First-principles data

an O vacancy with added H near the interface of SiO2 on GaN(1-100), 0.7 Å into the amorphous SiO2 from interface 1
functional: r2SCAN
remark: one site in one model; one charge is only metastable; the passivant doesn't stay bonded at the defect; its depth differs with its charge; the same calculation in HSE06 missed its lab check
transition level above valence band of GaN (+2/+1): -0.61 eV

O vacancy with 2 N in place of 2 O beside it near the interface of Al2O3 on GaN(0001), 0.8 Å into amorphous Al2O3 from interface 1 (Ga face, (0001), of GaN)
functional: HISS
remark: one site in one model; involves a charge at which two N have bonded as N2 or its anion; the defect moves or rebonds away from this site; includes a wider rearrangement of the stack; the same calculation in HSE06 missed its lab check
transition level above valence band of GaN (+4/+3): 1.42 eV
transition level above valence band of GaN (+3/0): 1.73 eV

a Ga dangling bond (backed by three N) with added SH near the interface of Al2SiO5 on GaN(0001), 0.8 Å into the GaN from interface 1, the Ga face, (0001), of GaN against Al2SiO5
functional: HSE06
remark: one site in one model; a metastable level; a lower structure may be missing; the passivant also bonds to other atoms; a nearby site is lower; a lower state of another sort isn't counted; its depth differs with its charge; this method missed its lab check
transition level above valence band of GaN (+1/0): 0.83 eV

V_N defect in the interface region of Si3N4 on GaN(1-100), interface 2, depth 1.3 Å into a-Si3N4, 3 silicon neighbors
functional: TASK
remark: one site in one model; one charge is only metastable; not converged with the cell's size; the same calculation in HSE06 missed its lab check
transition level above valence band of GaN (+1/0): 3.84 eV
transition level above valence band of GaN (+1/-1): 3.50 eV
transition level above valence band of GaN (0/-1): 3.15 eV